First-principles data

Be2 Ta1 [P63/mmc, no. 194] | r2SCAN | bulk modulus: 171 GPa
Ge1 O6 Ta2 [C2/c, no. 15] | PBE | density: 7.51 g/cm³ | energy above competing phases: -2 meV/atom | cohesive energy: 6.78 eV/atom
F4 I1 K1 O1 [Cm, no. 8] | r2SCAN | formation energy: -1.85 eV/atom
Co2 Cu3 O11 W2 [P-1, no. 2] | r²SCAN+U | formation energy: -1.42 eV/atom
Li2CrO3 [Fddd] | r²SCAN+U | magnetic moment: 0.00 μB/atom
ordered Cs0.25Li0.75Cl [I-4m2, no. 119] | r2SCAN | computed band gap: 6.19 eV
Ir1 Rh4 [P-3m1, no. 164] | r2SCAN | magnetic moment: 0.00 μB/atom
Mn2 Na1 Sb1 Te1 [I4mm, no. 107] | r2SCAN | volume: 28.3 Å³/atom
Cs4 Fe1 S5 [P-1, no. 2] | r²SCAN+rVV10 | computed band gap: 0.30 eV
Li2PdAs2 [P21/c] | r2SCAN | magnetic moment: 0.00 μB/atom
Ni6MnO7 [R-3] | r²SCAN+U | volume: 9.4 Å³/atom
lithium strontium aluminum fluoride [P6322, no. 182] | r2SCAN | density: 3.43 g/cm³ | energy above competing phases: -4 meV/atom | cohesive energy: 5.23 eV/atom [experimental value: LiSrAlF6 (trigonal, P-31c): density 3.45 g/cm³ (300 K)]
NaTl2Ag3S3 [P63/mmc] | HSE06 | computed band gap: 0.79 eV
B2 F2 O3 Ra1 [P31m, no. 157] | HSE06 | formation energy: -3.03 eV/atom
BaMnS2 [P4/nmm] | r²SCAN+rVV10 | volume: 24.5 Å³/atom
F3 Li4 Nb3 O6 [P-62m, no. 189], NM calculation | r2SCAN | density: 4.31 g/cm³ | cohesive energy: 5.60 eV/atom